Crystal & Space group & Functional & Result \\
\hline
CaCo$_4$O$_8$ & C2/m, No. 12 & r²SCAN+U & mean Bader basin volume (Ca) 13.2 Å³; mean Bader basin volume (Co) 6.9 Å³; mean Bader basin volume (O) 13.3 Å³ \\
C$_8$H$_5$F$_2$N$_3$S & P2$_1$/c, No. 14 & r²SCAN+rVV10 & mean Bader basin volume (C) 9.5 Å³; mean Bader basin volume (H) 4.8 Å³; mean Bader basin volume (N) 14.5 Å³; mean Bader basin volume (S) 24.5 Å³; mean Bader basin volume (F) 14.6 Å³ \\